Calculated properties

Crystal, Space group, Theory, Remark, Result
Ca2Pd3CuAs4, P-4m2, DFT (r2SCAN), "metallic, and in good metals electrons carry most of the heat", ratio of bulk modulus to shear modulus 4.36; longitudinal speed of sound 4.35 km/s; transverse sound velocity 1.82 km/s; average sound speed v_avg 2.06 km/s; Debye characteristic temperature 231 K; minimum lattice thermal conductivity 0.63 W/m·K
Cs₄AgI₃, Cmmm, hybrid DFT (HSE06), -, computed band-gap energy 2.66 eV
Y₂RuGa, P4/mmm, DFT (r2SCAN), -, B0 89 GPa
Rb2VCl6, Immm, r2SCAN+U+rVV10, -, CBM effective mass 2.50 m_e
Y₅Co₂Ir, I4/mcm, DFT (r2SCAN), -, electronic density of states at the Fermi level N(EF) 0.74 per eV per atom
C₁₇H₁₂N₂O₄, P1̄, hybrid DFT (HSE06), -, "computed smallest direct band-gap energy Eg,dir 2.84 eV; computed electronic band gap Eg with SOC included 2.76 eV"
La4Cu3MoO12, P21/m, r2SCAN shifted to the HSE06 gap, -, "photon energy at which the direct absorption coefficient reaches 1 μm⁻¹ 3.14 eV; computed absorption onset relative to the band gap 0.14 eV; photon energy at which the direct absorption coefficient reaches 10 μm⁻¹ 3.32 eV; linear absorption coefficient (direct transitions, 589 nm) 0.00 per μm; ideal solar conversion efficiency of a 0.5 micron thick PV cell without phonon-assisted absorption 3.4 %"
LaFeCoB₂, I4̄m2, DFT (r2SCAN), -, λ_dip (reflectance) 460 nm; reflectance R(λ_dip) 36 %